Calculated properties

B2GeTa5 in No. 69, Nb_Ta (4-fold site), substitution level 1/20
functional: PBEsol
substitution energy: -0.02 eV

Pt3Si2Sr in No. 191
functional: r2SCAN
formation energy: -0.89 eV/atom

C3Mg2 (010) surface in No. 12, 7.0 Å slab
functional: LDA
remark: doubtful: it includes the strain energy of another functional's geometry
surface energy: 0.90 J/m2

Fe2V3 in No. 123
functional: PBEsol
bulk modulus: 231 GPa

In5P4Sb in No. 8, neutral Sb_i, 30-atom supercell, referenced to the pure elements
functional: r2SCAN
formation energy: 3.57 eV

RuCo2Al3 in P4/mmm, (110) surface, 4.1 Å film
functional: r2SCAN
remark: doubtful: the cells may be in different spin or electronic states, so their differences needn't come from the stated change
surface energy: 2.34 J/m2

Ge7Si4Sn in No. 6, neutral Si_Ge (site 1 of 7), 24-site supercell
functional: M06-2X
calculated widest gap near the Fermi level: 2.793 eV
calculated gap between filled and empty levels: 2.793 eV

AlIr2Zn, (110) thin film, approximately 13 Å thick
functional: r2SCAN
remark: doubtful
density of states within about 0.2 eV of the Fermi level: 0.467 states/eV per atom

Al3As5B2 (100) surface in No. 44, 7.4 Å slab
functional: HISS
electron affinity: 4.50 eV

CaCdHP in No. 186
functional: PBEsol
elastic constant C13: 33.11 GPa
elastic constant C33: 78.29 GPa
elastic constant C44: 41.25 GPa
Poisson's ratio (Hill average): 0.226
longitudinal speed of sound in a polycrystal: 5.050 km/s
transverse speed of sound in a polycrystal: 3.005 km/s

GaNi4Pt4, (100) thin film, ~8 Å thick, indexed on the ordered crystal's axes
functional: LDA
density of states within about 0.2 eV of the Fermi level: 1.514 states/eV per atom
spin polarisation near the Fermi level: -43.07 %
largest spin moment on one atom: 0.560 μB

AlAs3B2 in No. 156
functional: r2SCAN
lattice constant a: 3.578 Å
lattice constant c: 8.987 Å

GeMn2SiY in No. 107
functional: HSE06
net magnetic moment: 1.40 μB/atom

Ag2InSr2 (010) surface in No. 15, 12.2 Å slab
functional: r2SCAN
density of states within about 0.2 eV of the Fermi level: 0.696 states/eV per atom

Al3FeTi2 in No. 194, neutral V_Al, 36-site supercell
functional: SOGGA
remark: doubtful: the result may owe much to the strain of another method's geometry
density of states within about 0.4 eV of the Fermi level: 1.114 states/eV per atom

CdMg2O8Zn5 in No. 160, neutral Mg_Zn (site 2 of 5), 48-atom supercell, referenced to the pure elements
functional: r2SCAN
formation energy: -2.42 eV

CdCsN3O6 in No. 146, S_N, x_S = 16.7%
functional: DSH
calculated widest gap near the Fermi level: 4.461 eV
calculated gap between filled and empty levels: 4.461 eV
net spin moment of the cell: 1 μB
largest spin moment on one atom: 0.200 μB

CuHgO2 in C2/m, (010) surface, 4.5 Å film
functional: HSE12
largest spin moment on one atom: 0.312 μB

CuNb5 in No. 10
functional: PBEsol
elastic Debye temperature: 318.8 K

CoNiZr2 in No. 11
functional: PET-OMat-S (machine-learned potential)
lowest optical phonon at the zone centre (negative if imaginary): 95.07 cm⁻¹

Au4CuPd3 (010) surface in No. 12, 6.0 Å slab
functional: PBEsol
work function: 5.38 eV

Ag3AsS4 in No. 121, P_As, substitution level 1/5
functional: RS-DDH
calculated widest gap near the Fermi level: 1.473 eV
calculated gap between filled and empty levels: 1.473 eV

NO2TiY in No. 24, As_N, substitution level 1/8
functional: evGW@r2SCAN
calculated widest gap near the Fermi level: 2.320 eV
calculated gap between filled and empty levels: 2.320 eV

Au3Hf2 (101) surface in No. 129, 10.2 Å slab
functional: r2SCAN+D3(BJ)
calculated band gap: 0.00 eV

InNi6Sn in No. 187, neutral V_Ni (site 2 of 2), 24-site supercell
functional: mTASK
density of states within about 0.4 eV of the Fermi level: 0.919 states/eV per atom

Ba2O5W in No. 62, Ti_W, substitution level 1/4
functional: TM
net spin moment of the cell: 2 μB
largest spin moment on one atom: 0.592 μB

wurtzite MgTe in No. 186, Hf_Mg, substitution level 1/18
functional: HSE06
lattice constant a: 4.589 Å
lattice constant c: 7.451 Å
mean distance from the doped site to its 4 nearest neighbours: 2.858 Å
change in volume per atom: 0.591 %

Hf3Pt2Sc in No. 26
functional: r2SCAN
volume: 20.2 Å³/atom

CaLa2CrO6 in R-3, Al substituting for Cr, 1 in 4
functional: PBEsol
density of states within about 0.4 eV of the Fermi level: 0.292 states/eV per atom
spin polarisation near the Fermi level: 100 %
net spin moment of the cell: 5 μB
largest spin moment on one atom: 1.435 μB

FeCoZn in I4mm, (110) surface, 10.1 Å film
functional: PBEsol
work function: 4.98 eV

LaTaN2O in Pmc21, neutral O interstitial, 40-atom cell
functional: PBE0
calculated widest gap near the Fermi level: 2.673 eV
calculated gap between filled and empty levels: 2.673 eV
measured: undoped LaTaN2O (phase not stated): optical gap = 2.0 eV (powder, diffuse reflectance onset)

Al3MoNb12 in No. 47, Hg_Al (site 1 of 2), substitution level 1/6
functional: r2SCAN+SOC
density of states within about 0.4 eV of the Fermi level: 0.922 states/eV per atom